First-principles data

Formula & Symmetry & Case & experiment & Theory & Remark & Result \\
\hline
trigonal C4 Nb5 Zr1 & P3m1, trigonal & - & - & PET-OMAD-S (machine-learned potential) & - & formation energy -0.48 eV per atom \\
Nb6C & P-31m & - & - & HSE06 hybrid DFT & - & computed band gap 0.00 eV \\
Fe7Ir & I4/mmm & - & - & r2SCAN meta-GGA & - & magnetic moment 2.43 μB per atom \\
monoclinic C$_6$H$_3$Cl$_2$NO$_2$ & P2$_1$/m, monoclinic & - & - & AM05 & - & hole mass (harmonic mean over directions) 4.549 m_e \\
6R-TaSe$_2$ & R3m, rhombohedral & - & - & vdW-DF3-opt2 & - & density of states within about 0.2 eV of the Fermi level 0.637 states/eV per atom \\
GaScBi2 & Ama2 & on the lattice of GaAlBi2 & - & DFT (PBEsol) & doubtful & hole mass (harmonic mean over directions) 0.240 m_e \\
orthorhombic Cd1 Hg2 O3 & Cmc2$_1$, orthorhombic & at the lattice parameters of Hg$_2$ZnO$_3$ & - & HSE06 hybrid DFT & - & computed band gap 0.71 eV \\
orthorhombic Bi1 Cd2 O6 P1 & Cmc2$_1$, orthorhombic & - & - & r2SCAN meta-GGA & doubtful & electron effective mass 1.12 electron masses \\
monoclinic Ag1 Au1 Ni2 Sb4 & P2/m, monoclinic & - & - & PBEsol+DMFT & - & largest lasting moment of a d shell in the paramagnet 0.049 μB; largest instantaneous moment of a d shell 0.960 μB; mass enhancement of the quasiparticles 1.101 \\
rhombohedral LaCoO$_3$ & - & - & band gap 0.3 eV & HSE06 hybrid DFT & - & computed band gap 2.63 eV \\
tetragonal Al2 Pt1 Ti1 & P4/mmm, tetragonal & - & - & r2SCAN meta-GGA & - & computed band gap 0.00 eV \\
monoclinic Cs2 K2 P1 Sb3 Zn4 & Cm, monoclinic & +2.4% [001] uniaxial strain & - & HSE06 hybrid DFT & - & volume 33.0 Å³ per atom \\
Y6Cu4AgAu & I4/mmm & - & - & GAM & - & volume 23.1 Å³ per atom \\
tetragonal Cd4 Mg1 Se5 & I$\bar{4}$, tetragonal & - & - & DFT (PBEsol) & - & hole mass (harmonic mean over directions) 0.222 m_e; shear modulus (Hill average) 15.08 GPa; Young's modulus (Hill average) 41.20 GPa; elastic constant C11 67.46 GPa; elastic constant C12 40.60 GPa \\
Rb6GaBAs4 & C2 & - & - & HSE06 hybrid DFT & doubtful & hole mass (harmonic mean over directions) 2.598 m_e \\
rhombohedral Ag3 Mn3 S8 V1 & R$\bar{3}$m, rhombohedral & biaxial ε$_∥$ = +0.75%, (0001) plane & - & HISS & - & computed band gap 0.00 eV \\
orthorhombic Hf1 Sn2 & Cmcm, orthorhombic & - & - & r2SCAN meta-GGA & - & density of states within about 0.2 eV of the Fermi level 0.335 states/eV per atom \\
orthorhombic B4 Nb3 & Immm, orthorhombic & biaxial ε$_∥$ = +1%, (100) plane & - & DFT (PBEsol) & - & density of states within about 0.2 eV of the Fermi level 0.295 states/eV per atom; energy relative to the unstrained cell 3.830 meV/atom; mean in-plane stress, positive in tension 5.995 GPa \\
rhombohedral Hf1 Mg1 O6 Sc2 & R3, rhombohedral & - & - & MACE-MPA-0 (machine-learned potential) & - & elastic constant C44 78.59 GPa; Poisson's ratio (Hill average) 0.282; longitudinal speed of sound in a polycrystal 6.887 km/s; transverse speed of sound in a polycrystal 3.795 km/s; elastic Debye temperature 552.0 K \\
rhombohedral Ag3 F1 S3 Te1 & R3m, rhombohedral & - & - & HSE06 hybrid DFT & - & computed band gap 2.38 eV \\
cubic Ag1 B1 C4 N4 & P$\bar{4}$3m, cubic & biaxial ε$_∥$ = +1.6%, (001) plane & - & HSE06+BSE & - & binding energy of the lowest direct exciton 1.855 eV; energy of the lowest bright exciton 4.374 eV; onset of strong absorption (10 per μm) 4.231 eV; reflectance at 589 nm 6.078 %; refractive index at 589 nm 1.654 \\
FePt3Ni8 & P2/m & - & - & DFT (PBEsol) & - & lattice constant a 5.104 Å; lattice constant b 3.606 Å; lattice constant c 8.061 Å; density 13.10 g/cm³; mean distance to the nearest neighbour 2.541 Å; β of the conventional cell 108.4 ° \\
rhombohedral Bi1 La1 Mg2 O6 & R3, rhombohedral & R3 atomic arrangement with 62% mixed pairs & - & HSE06 hybrid DFT & - & formation energy -2.24 eV per atom \\
trigonal Al6 Cu3 Ru1 & P3m1, trigonal & - & - & SevenNet-0 (machine-learned potential) & - & bulk modulus 111 GPa \\